{"compound": "splitting of a free MoHF molecule into neutral MoH and F fragments", "method": "ωB97M-V//ωB97X-D3(BJ)", "remark": "not checked against measurements", "bond dissociation energy at 0 K [eV]": 5.09}
{"compound": "gas-phase dissociation Mn(MeCp) → Mn + MeCp", "method": "ωB97M-V//ωB97X-D3(BJ)", "remark": "not checked against measurements; unsure, as CCSD(T) disagrees", "bond dissociation energy at 0 K [eV]": 2.07}